Simulation summary

Crystal & Symmetry & Case & Theory & Remark & Result & experimental value \\
\hline
Mg2InAl3O8 & Cm & - & SevenNet-0 (machine-learned potential) & - & shear modulus (Hill average) 63.97 GPa; Young's modulus (Hill average) 169.6 GPa; Poisson's ratio (Hill average) 0.326; longitudinal speed of sound in a polycrystal 7.764 km/s; transverse speed of sound in a polycrystal 3.946 km/s; elastic Debye temperature 596.6 K & - \\
InBSeF4 & No. 216 & - & r2SCAN & doubtful: it includes the strain energy of another functional's geometry & energy of formation -2.07 eV/atom & - \\
VCo2 & No. 164 & - & revTPSS & - & net moment 0.58 μB/atom & - \\
MgMnSeTe & No. 25 & - & r2SCAN & - & mean electron mass 0.48 m_e & - \\
ordered Sn0.25Ge0.75 & No. 156 & - & PBEsol & - & energy of formation 0.06 eV/atom & - \\
FeAlO3 & No. 155 & - & r2SCAN & not the ground state; doubtful: it includes the strain energy of another functional's geometry & energy of formation -2.41 eV/atom & - \\
W2MoSi6 & No. 21 & +2.4% biaxial strain in the (100) plane, other dimensions held & MACE-MPA-0 (machine-learned potential) & - & lowest optical phonon at the zone centre (negative if imaginary) 106.0 cm⁻¹ & - \\
TiSiO4 & No. 65 & - & SCAN & - & theoretical band gap 1.52 eV & - \\
ordered ZnSe0.4Te0.6 & No. 119 & - & LDA & - & hole mass (harmonic mean over directions) 0.186 m_e & - \\
21R-SiC & R3m & - & revTPSS & - & theoretical band gap 1.71 eV & band gap = 2.86 eV (21R, 4.2 K, indirect, exciton gap (exciton binding energy not added)) \\
PtNiSi & F-43m & - & revPBE & - & density of states within about 0.2 eV of the Fermi level 0.649 states/eV per atom; mean Fermi velocity 6.349 10⁵ m/s & - \\
LiTl2InF6 & Fm-3m & -1% uniaxial strain along [001] & PBE & - & energy relative to the unstrained cell 0.035 meV/atom; uniaxial stress, positive in tension -0.119 GPa & - \\